Simulation summary

We ran a collision-limit estimate on CCSD(T)//PBE0-D3(BJ) on the gas-phase reaction NbCl5(PH3) → NbCl5 + PH3 (remark: not checked against measurements) and found that its log10(k∞,max/s⁻¹) at 200 °C is 11.4 and its log10(k∞,max/s⁻¹) at 300 °C is 12.5.
We ran a collision-limit estimate on r2SCAN-D4//PBE0-D3(BJ) on the gas-phase reaction Cu(nacnac)(OH2) → Cu(nacnac) + H2O (nacnac: N,N'-dimethyl-2,4-pentanediiminato) (remark: not checked against measurements) and found that its log10(k∞,max/s⁻¹) at 200 °C is 12.5.
When the gas-phase reaction Ti(CF3)(OMe)3 → Ti(OMe)3 + CF3 is calculated with a collision-limit estimate on ωB97M-V//PBE0-D3(BJ) (remark: not checked against measurements), the log10(k∞,max/s⁻¹) at 200 °C is -6.7, the log10(k∞,max/s⁻¹) at 300 °C is -1.8 and the log10(k∞,max/s⁻¹) at 400 °C is 1.6.
When the gas-phase reaction Si(CH2Ph)Cl3 → SiCl3 + CH2Ph is calculated with a collision-limit estimate on ωB97M(2)//PBE0-D3(BJ) (remark: not checked against measurements), the log10(k∞,max/s⁻¹) at 200 °C is -18.6, the log10(k∞,max/s⁻¹) at 300 °C is -11.9 and the log10(k∞,max/s⁻¹) at 400 °C is -7.1.